First-principles data

crystal & space group & system & theory & remark & result \\
\hline
H$_3$PO$_4$-mediated Si–O bond hydrolysis in Si(OSiH$_3$)$_2$(OH)–OH (SiO$_2$ cluster model) in water & - & associative attack at 1 molar etchant, with 3 more water molecules included explicitly & LC-ωPBE-D3(BJ)/SMD//B3LYP-D4 & this method missed its lab check & activation free energy at 25 °C (largest rise from the reactants or any earlier minimum) 74.8 kJ/mol; log10 of the Eyring rate constant per bond (s⁻¹) at 25 °C and 1 M etchant -0.3 \\
V$_2$N & P$\bar{3}$1m, No. 162 & Be$_\text{i}$ & RPBE on r2SCAN geometries & not checked against measurements & dissolution energy of Be, referenced to bulk Be 2.52 eV \\
alpha-quartz GeO$_2$ & P3$_1$21, No. 152 & Be diffusing interstitially, path: the lowest for long-range travel along one line, charge +2 & DFT-r2SCAN & not checked against measurements & lowest principal value of the elastic dipole difference, saddle point minus orientation-averaged ground state (positive = expansive) -0.7 eV; second-largest eigenvalue of the migration dipole tensor P$_{sad}$ − ⟨P$_{gs}$⟩, ground state averaged over its orientations, positive sign for dilation 0.0 eV; maximum eigenvalue of the elastic dipole difference P$_{saddle}$ − ⟨P$_{gs}$⟩, with ⟨ ⟩ the average over orientations (positive = expansive) 1.6 eV \\
product complex of the gas-phase abstraction Pt(acac)2 + O → Pt(CH3C(O)CHC(CH2)O)(acac) + OH & - & triplet; acac: acetylacetonate & PBE0-D3(BJ)//ωB97X-D3(BJ) & not checked against measurements & ΔH_298 with respect to the isolated reactants -128.7 kJ/mol \\
elementary step CH$_3$CH$_2$I* → CH$_2$CH$_2$I* + H* on the Ir(111) surface precovered by 2.5 Me-amd nm⁻² & - & 1.61 nm² cell, Me-amd: N,N'-dimethylacetamidinate & optB88-vdW//rev-vdW-DF2 & the same calculation in rev-vdW-DF2 missed its lab check on clean surfaces' barriers; the clean surface's cell may differ in width & transition-state energy relative to that on the clean surface, both referenced to the gas phase 0.90 eV \\
GaSb & F$\bar{4}$3m, No. 216 & Li interstitial at a (110) APB, +1 charge state, referenced to its preferred site in the bulk & HSE06 on r2SCAN geometries (VASP) & not checked against measurements & site energy ΔE with a coordination shell of 3 Ga and 1 Sb, 1.1 Å from the central plane of the planar defect 0.011 eV; site energy ΔE with a coordination shell of 4 Ga and 6 Sb, 3.2 Å from the central plane of the planar defect -0.049 eV \\
monoclinic (P21/c) Hf$_{0.5}$Zr$_{0.5}$O$_2$ with Y on 6.25% of cation sites and Cl on 3.12% of anion sites & - & zero pressure, one Hf$_{15}$Zr$_{15}$Y$_2$O$_{62}$Cl$_2$ SQS & DFT-HSE06 & not checked against measurements & theoretical band gap (counting any defect levels) 5.31 eV \\
monoclinic HfO$_2$ & P2$_1$/c, No. 14 & Ta$_\text{Hf}$–Ba$_\text{Hf}$ center, charge 0, spin 1/2, about C1 symmetry, nucleus: O with 1 O at 2.04 Å and 4 Hf at 2.13 to 2.77 Å, with the most spin & DFT-HSE06 & this charge is never the stable one & p-orbital spin population in the atom's PAW sphere 0.457 electrons \\
As vacancy decorated with 2 H near the interface of Al$_2$O$_3$ on an Ga-terminated GaAs(001) substrate & - & 1.7 Å into GaAs from interface 1 (cation-terminated top (001) face of GaAs, in contact with Al$_2$O$_3$) & DFT-r2SCAN & one site in one model; the defect moves or rebonds away from this site; includes a wider rearrangement of the stack; a lower state of another sort isn't counted; not checked against measurements & binding energy against dissociation into 2 free H atoms (positive = bound), with charge +1 conserved 5.21 eV; energy gained on binding 2 isolated hydrogen atoms, Fermi level at the VBM of GaAs 5.21 eV; energy gained on binding 2 isolated hydrogen atoms, Fermi level at mid-gap of GaAs 5.79 eV \\
non-crystalline In-Ga oxide of metal composition In:Ga = 2:1 & - & Ga atom (bonded to 4 O at 1.78 to 1.87 Å), non-defective cell, melt-quench realization 8 & HSE06 on r2SCAN geometries & such values missed their lab check; a learned potential made the glass; the sign means little, as η is near 1 & ⁷¹Ga NMR quadrupolar coupling parameter C_Q 15.5 MHz \\
4H-SiC & P63mc & Fe on Si's site, on the hexagonal site of Si, net spin 4 μB at charge 0 and 5 μB at charge -1 & DFT-HSE06 & - & E(-1/0) - E$_{VBM}$ 0.89 eV; E$_{CBM}$ - E(-1/0) 2.26 eV \\
Ti diffusion along the Σ7 (21-30)[0001] symmetric tilt grain boundary in hcp Ru & - & - & DFT-r2SCAN & this method missed its lab check & vacancy-mediated migration barrier of substitutional Ti on Ru sites along [0001], as an Ti–vacancy pair 1.83 eV; vacancy-mediated migration barrier of substitutional Ti on Ru sites along [4$\bar{5}$10], as an Ti–vacancy pair 2.45 eV \\
amorphous In-Ga oxide (In:Ga = 1:5) & - & Ga atom (neighbours O at 1.82, 1.84 and 1.87 Å; H at 1.58 Å; nearest metal Ga at 3.02 Å; 1.58 Å from the defect) at an O vacancy holding one H (charge +1; as H on metal; the missing O was bonded to 3 Ga; nearest metals Ga at 1.5 Å, Ga at 1.9 Å, Ga at 3.4 Å, Ga at 3.6 Å and Ga at 3.6 Å) & LAK on r2SCAN geometries & such values missed their lab check; a learned potential made the glass; includes a lasting rearrangement of the glass & ⁷¹Ga NMR quadrupolar coupling parameter C_Q -15.6 MHz; η (EFG) 0.64 \\
I/W(110) with 10.6 I atoms nm⁻² adsorbed on the originally clean surface & - & reaction I(g) → I(surface), surface unit cell of 0.85 nm² & RPBE//r2SCAN+rVV10 & r2SCAN+rVV10 missed its lab check; a rebuilt layer, which a real surface needn't reach & cumulative average reaction energy up to this coverage, starting from zero -1.71 eV \\
CrO$_2$Cl$_2$ + SiH$_2$Cl$_2$ → CrO(SiH$_2$ClO)Cl$_3$ (addition, gas phase) & - & - & ωB97X-D3(BJ) & - & entropy of the singlet transition state relative to the separated reactants at 298 K and 1 bar -170.6 J/(mol K); ZPE correction to the singlet barrier height measured from the isolated reactants 2.2 kJ/mol \\
gaseous Ni(CO)2(NCMe) & - & name: (acetonitrile)dicarbonylnickel & ωB97X-D3(BJ) & - & vibrational zero-point energy 1.730 eV \\